ordered Hf0.5Ti0.5VN2 in Pmm2, -0.8% uniaxial strain parallel to [001] by GFN1-xTB (tight binding) -> atomic volume 8.6 Å³/atom